With HSE06, we obtain for HfNF (R-3m) a lattice constant a of 3.621 Å, a lattice constant c of 18.33 Å, a density of 10.12 g/cm³ and a mean distance to the nearest neighbour of 2.217 Å.